First-principles data

GW (G0W0@HSE06) predicts that SrSnTi2O6 (R3) has a calculated direct band gap of 4.268 eV. DD-RSH-CAM gives HfO2 (Pbcn) (-0.75% uniaxial strain along [001]) a calculated direct band gap of 7.577 eV. Experimentally, unstrained HfO2 (phase not stated) has a smallest direct gap of 5.9 eV. DFT-LDA predicts that Te$_2$Se (R3m) (external pressure of 1 GPa) has a calculated direct band gap of 0.584 eV. HSE06 hybrid DFT gives Y$_4$N$_2$STe$_2$ (C2/m) (uniaxial [001] strain of -0.8%) a calculated direct band gap of 1.774 eV, a ΔE vs. the undeformed cell of 0.255 meV atom⁻¹ and a uniaxial stress (tension positive) of -0.360 GPa. evGW0@PBEsol predicts that PdTeO3 (P21/m) (+2% biaxial strain in the (001) plane, other dimensions held) has a calculated direct band gap of 2.173 eV and a median photon energy of the optical transitions of 6.660 eV. HSE06 hybrid DFT gives BaInGaO$_4$ (Imma) a calculated direct band gap of 3.260 eV. r2SCAN+D3(BJ) predicts that carbon tet (C2/c) (external pressure of 8 GPa) has a calculated direct band gap of 4.380 eV. PBE0 predicts that C8H8N18O8 (P-1) (-1% biaxial strain in the (001) plane) has a calculated direct band gap of 3.730 eV.